Calculated properties

Task: estimate the SevenNet-l3i5 (machine-learned potential) result for CoIrNb [P63/mmc, hexagonal].
Answer: lowest zone-center optical phonon frequency (negative if imaginary) -36.82 cm^-1

Q: What does DFT (LDA) give for AgF6Hf [R-3, rhombohedral]?
A: The theoretical bandgap is 0.0 eV.

Task: estimate the hybrid DFT (HSE06) result for Al7PSb6 [I-4m2, tetragonal].
Answer: density 4.038 g/cc, average nearest-neighbor distance 2.616 Å, a 4.292 Å, unit-cell edge length c 42.44 Å and P-site bond length averaged over the 4 nearest neighbours 2.475 Å

Q: What does r2SCAN+D3(BJ) give for W2VS5Te [P3m1]?
A: The E_form is -0.8 eV atom⁻¹.

Task: estimate the DFT (r2SCAN) result for MgSn5Se6 [C2/m].
Answer: E_form -0.6 eV atom⁻¹

Q: What does SG4 give for Li2MgSiS2Te2 [C2]?
A: The E_form is -0.8 eV atom⁻¹.

Q: What does SCAN give for GeSbScTe4 [R3m, rhombohedral]?
A: The density of states within about 0.2 eV of the Fermi energy is 0.093 states/eV per atom.

Q: What does PBEsol+SOC give for MnRh2Zr [P4/mmm, tetragonal]?
A: The magnetization M is 0.0 Bohr magnetons per atom.

Q: What does DFT (LDA) give for Al2InPSb2 [Cm, monoclinic]?
A: The E_form is -0.2 eV atom⁻¹.

Task: estimate the SevenNet-l3i5 (machine-learned potential) result for In2SnTe [I-42d, tetragonal] (remark: without LO-TO splitting).
Answer: highest optical phonon frequency at Γ 181 cm^-1

Q: What does MS1 give for AlCFeNi2 [P4/mmm, tetragonal]?
A: The magnetization M is 0.3 Bohr magnetons per atom.

Q: What does MACE-MPA-0 (machine-learned potential) give for CoFe5Mn2 [P4mm, tetragonal] (remark: without LO-TO splitting)?
A: The highest optical phonon frequency at Γ is 237 cm^-1.

Task: estimate the hybrid DFT (HSE06) result for AgAlS2 [Pna21, orthorhombic] (-1.5% [001] uniaxial strain).
Answer: largest Ag–ligand distance in the first coordination shell 2.583 Å and average lateral strain 0.484 %

Q: What does hybrid DFT (HSE06) give for Ir2Ni [Cmmm, orthorhombic]?
A: The magnetization M is 0.7 Bohr magnetons per atom.

Q: What does hybrid DFT (HSE06) give for AsGdO2S [Cm, monoclinic]?
A: The magnetization M is 1.4 Bohr magnetons per atom.

Task: estimate the r2SCAN0 result for Au2HgSe4Si [I-42m, tetragonal].
Answer: theoretical bandgap 0.9 eV

Q: What does r2SCAN+D3(BJ) give for GaInS3 [Cmc21, orthorhombic] (uniaxially strained by +1% along [001], zero transverse strain)?
A: The directional harmonic mean hole mass ⟨1/m_h*⟩⁻¹ is 0.814 m0, the total energy per atom referenced to zero strain is 0.830 meV atom⁻¹ and the stress along the uniaxial loading direction (positive for tension) is 1.297 GPa.

Q: What does DFT-PBEsol give for CaNO2Ta [P4/mmm, tetragonal]?
A: The lowest zone-center optical phonon frequency (negative if imaginary) is -288.4 cm^-1.

Q: What does TM give for double perovskite GeLa2MgO6?
A: The average electron effective mass is 1.46 m0.

Q: What does PET-OMat-S (machine-learned potential) give for FeMnNiPt [P4mm, tetragonal] (remark: not the ground state)?
A: The E_form is -0.1 eV atom⁻¹.

Q: What does WC give for IrO2 [P42/mnm]?
A: The density of states within about 0.2 eV of the Fermi energy is 0.489 states/eV per atom.

Task: estimate the DFT-PBEsol result for Cu3InS4Sr [Ama2, orthorhombic].
Answer: atomic volume 20 A^3/atom

Q: What does HSEsol give for PdAu5Cu4 [Cmmm]?
A: The theoretical bandgap is 0.0 eV.

Q: What does hybrid DFT (HSE06) give for Al (sheared by +1.12% between the [001] and [110] axes)?
A: The theoretical bandgap is 0.0 eV.
In the lab, unstrained Al (Fm-3m) shows a band gap of 0 eV (a metal, no gap).